Simulation summary

[RPBE on rescaled rev-vdW-DF2 geometries] F out-diffusion at the Si-terminated tetragonal MoSi2(112) surface, 1.2 F atoms/nm², from the lowest-energy site at a depth of 2.15–4.3 Å to the lowest-energy site within 2.15 Å below the surface (remark: not checked against measurements; not the effective barrier, as the route passes a lower minimum that would trap the atom): saddle-point energy relative to the initial site, ZPE not included = 0.77 eV
[RPBE on rescaled rev-vdW-DF2 geometries] outward diffusion of F at the Ni/Si-terminated NiSi(010) surface, axes b < a < c, 1.7 F atoms/nm², from its most stable site up to 2.15 Å deep to that on the surface (remark: not checked against measurements; metastable, as a structure with a displaced host atom lies lower; the saddle leads to a state with a displaced host atom; not the effective barrier, as the route passes a lower minimum that would trap the atom): saddle-point energy relative to the initial site, ZPE not included = -0.01 eV